Simulation summary

Q: What does rev-vdW-DF2 give for AlI on Al-terminated gamma-TiAl(110)?
A: The shortest bond from adsorbate Al to surface Ti is 2.54 Å, the shortest bond from adsorbate Al to surface Al is 2.83 Å and the Al-I bond length within the adsorbate is 2.51 Å.